DFT results

Q: What does HSE06 (partly with r2SCAN force constants) + T-matrix give for the point defect Ba_Al in wurtzite aluminum nitride (space group P63mc, hexagonal) (q = -1) (remark: not checked against measurements; the defect's scattering is probably a little low; a charged defect's resonance can depend on the cell's size; from a small supercell, whose images affect the defect strongly)?
A: The ν_res, lowest resonant scattering frequency of phonons, sharp or broad, from phase shifts is 2.6 THz.

Task: estimate the HSE06 (partly with r2SCAN force constants) + T-matrix result for interstitial C in zinc-blende BP (space group F-43m) (charge +1, 1 unpaired electron) (remark: not checked against measurements; leaves out scattering by the defect's spin or reorientation; from a small supercell, whose images affect the defect strongly).
Answer: ν_res, lowest resonant scattering frequency of phonons, sharp or broad, from phase shifts 5.8 THz

Q: What does HSE06 (partly with r2SCAN force constants) + T-matrix give for the point defect Pd_Zn in wurtzite zinc oxide (defect charge +1, spin magnetic moment 3 μB) (remark: not checked against measurements; the defect's scattering is probably a little low; a charged defect's resonance can depend on the cell's size; leaves out scattering by the defect's spin or reorientation)?
A: The ν_res, lowest resonant scattering frequency of phonons, sharp or broad, from phase shifts is 2.4 THz.

Task: estimate the HSE06 (partly with r2SCAN force constants) + T-matrix result for Br on C's site in 3C-SiC (space group F-43m) (charge +1) (remark: not checked against measurements; the defect's scattering is probably a little low; a charged defect's resonance can depend on the cell's size; from a small supercell, whose images affect the defect strongly).
Answer: ν_res, lowest resonant scattering frequency of phonons, sharp or broad, from phase shifts 4.5 THz

Task: estimate the HSE06 (partly with r2SCAN force constants) + T-matrix result for the point defect P_O in ZnInGaO4 (indium gallium zinc oxide) (space group R3m, rhombohedral) (ordered configuration, O site with Ga_3Zn_1 coordination, -1 charge state) (remark: not checked against measurements; the defect's scattering is probably a little low; a charged defect's resonance can depend on the cell's size; the real, disordered material conducts heat much less well).
Answer: ν_res, lowest resonant scattering frequency of phonons, sharp or broad, from phase shifts 1.8 THz

Task: estimate the r2SCAN + T-matrix result for the point defect Ge_Al in sapphire (alumina) (q = -3, with off-site relaxation of the germanium atom) (remark: not checked against measurements; the defect's scattering is probably a little low; a charged defect's resonance can depend on the cell's size).
Answer: ν_res, lowest resonant scattering frequency of phonons, sharp or broad, from phase shifts 3.0 THz

Task: estimate the HSE06 (partly with r2SCAN force constants) + T-matrix result for the point defect Al_In in zincblende indium arsenide (space group F-43m, cubic) (charge-neutral) (remark: not checked against measurements).
Answer: ν_res, lowest resonant scattering frequency of phonons, sharp or broad, from phase shifts 2.0 THz

Task: estimate the r2SCAN + T-matrix result for Ir on Ge's site in zinc-blende GeSi (space group F-43m) (ordered model, neutral, 1 unpaired electron) (remark: not checked against measurements; leaves out scattering by the defect's spin or reorientation; the real, disordered material conducts heat much less well).
Answer: ν_res, lowest resonant scattering frequency of phonons, sharp or broad, from phase shifts 1.8 THz

Q: What does r2SCAN + T-matrix give for B on Sb's site in zinc-blende GaSb (space group F-43m) (charge -2) (remark: not checked against measurements; the defect's scattering is probably a little low; a charged defect's resonance can depend on the cell's size)?
A: The ν_res, lowest resonant scattering frequency of phonons, sharp or broad, from phase shifts is 2.8 THz.

Task: estimate the HSE06 (partly with r2SCAN force constants) + T-matrix result for the point defect C_i in β-silicon nitride (q = -2) (remark: not checked against measurements; the defect's scattering is probably a little low; a charged defect's resonance can depend on the cell's size; this method makes the pure crystal's conductivity far too high).
Answer: ν_res, lowest resonant scattering frequency of phonons, sharp or broad, from phase shifts 5.2 THz

Task: estimate the r2SCAN + T-matrix result for Sr on Ga's site in β-Ga2O3 (space group C2/m) (octahedral Ga site, charge -1) (remark: not checked against measurements; the defect's scattering is probably a little low; a charged defect's resonance can depend on the cell's size).
Answer: ν_res, lowest resonant scattering frequency of phonons, sharp or broad, from phase shifts 2.0 THz

Task: estimate the PBEsol (partly with r2SCAN force constants) + T-matrix result for the point defect H_i in BN (boron nitride) (space group F-43m, cubic) (q = +1) (remark: not checked against measurements; the defect's scattering is probably a little low; a charged defect's resonance can depend on the cell's size; from a small supercell, whose images affect the defect strongly; rough, as an atom is too loosely held to be harmonic).
Answer: ν_res, lowest resonant scattering frequency of phonons, sharp or broad, from phase shifts 6.8 THz

Q: What does HSE06 (partly with r2SCAN force constants) + T-matrix give for H on P's site in zinc-blende InP (space group F-43m) (charge +2, H relaxed off the site) (remark: not checked against measurements; the defect's scattering is probably a little low; a charged defect's resonance can depend on the cell's size)?
A: The ν_res, lowest resonant scattering frequency of phonons, sharp or broad, from phase shifts is 1.3 THz.

Task: estimate the r2SCAN + T-matrix result for the point defect Ag_Ga in hexagonal gallium nitride (q = -2) (remark: not checked against measurements; the defect's scattering is probably a little low; a charged defect's resonance can depend on the cell's size).
Answer: ν_res, lowest resonant scattering frequency of phonons, sharp or broad, from phase shifts 2.1 THz

Task: estimate the PBEsol (partly with r2SCAN force constants) + T-matrix result for the point defect As_O in m-hafnium oxide (3-fold O site, q = +1, relaxed to an off-site As_i–V_O-like geometry) (remark: not checked against measurements; the defect's scattering is probably a little low; a charged defect's resonance can depend on the cell's size; the host's anharmonic force constants fit less well than usual).
Answer: ν_res, lowest resonant scattering frequency of phonons, sharp or broad, from phase shifts 1.8 THz

Q: What does r2SCAN + T-matrix give for a vacancy on O's site in MgO (space group Fm-3m) (charge +2) (remark: not checked against measurements; the defect's scattering is probably a little low; a charged defect's resonance can depend on the cell's size; a lower structure may have been missed; this charge state may not be the stable one)?
A: The ν_res, lowest resonant scattering frequency of phonons, sharp or broad, from phase shifts is 9.9 THz.

Task: estimate the PBEsol (partly with r2SCAN force constants) + T-matrix result for the point defect C_Ga in zincblende gallium arsenide (charge state q = 0, spin S = 1/2) (remark: not checked against measurements; leaves out scattering by the defect's spin or reorientation; the change in the bonds probably reaches beyond the atoms calculated; from a small supercell, whose images affect the defect strongly).
Answer: ν_res, lowest resonant scattering frequency of phonons, sharp or broad, from phase shifts 3.2 THz